Computed values

When Ta2HfC [Amm2, orthorhombic] is calculated with SevenNet-l3i5 (machine-learned potential), the energy per atom referenced to the Cmmm-ordered phase with 67% unlike pairs is 145.5 meV per atom.